Calculated properties

r2SCAN ΔSCF on r2SCAN+rVV10 geometries predicts that a Mo atom (bonded to 2 O and 2 Cl, and to O of the surface) of intact adsorbed MoO2Cl2 on hydroxylated anatase TiO2(001) at a terminal OH coverage of 4.7 nm⁻² (surface concentration Γ = 0.78 nm⁻²) (remark: its lab check passed, but had no case like this; the real surface's full reconstruction is left out; its calibration, in a metal, may not carry over; less sure, as electrons probably drifted into a level that the hole pulls down; functionals disagree widely; less sure for a transition metal in a compound) has a core-level Mo 3d5/2 binding energy (from the vacuum level of the adsorbate-free surface, calibrated to one measured line) of 238.50 eV. RPBE ΔSCF on r2SCAN+rVV10 geometries gives a Mo atom (in C6MoO5; bonded to 6 C) of reacted Mo(CO)6 (split into C6MoO5 (on Al) and O (on Al)) on bare Al(111) slab (surface concentration Γ = 0.91 nm⁻²) (remark: its lab check passed, but had no case like this; its calibration, in a metal, may not carry over; other products may be lower; less sure for a transition metal in a compound) a core-level Mo 3d5/2 binding energy (from the Fermi level, calibrated to one measured line) of 227.99 eV. r2SCAN ΔSCF on r2SCAN+rVV10 geometries predicts that a Mo atom (in F5Mo; bonded to 5 F, and to O of the surface) of reacted MoF6 (split into F5MoO (with O from the slab, on La) and F (on La)) on clean h-La2O3(0001) surface (surface concentration Γ = 0.83 nm⁻²) (remark: its lab check passed, but had no case like this; its calibration, in a metal, may not carry over; other products may be lower; a little less sure, as it converged slowly; functionals disagree widely; less sure for a transition metal in a compound) has a core-level Mo 3d5/2 binding energy (from the vacuum level of the adsorbate-free surface, calibrated to one measured line) of 237.84 eV. PBEsol ΔSCF on r2SCAN+rVV10 geometries gives a Mo atom (in Cl4Mo; bonded to 4 Cl, and to 5 Cu of the surface) of the adsorbed product of the step MoCl5 → MoCl4* + Cl* on bare Cu(110) slab (surface concentration Γ = 0.93 nm⁻²) (remark: its lab check passed, but had no case like this; its calibration, in a metal, may not carry over; the product may have lower forms; about the mean of a spin-split line; less sure for a transition metal in a compound) a core-level Mo 3d5/2 binding energy (from the Fermi level, calibrated to one measured line) of 228.06 eV.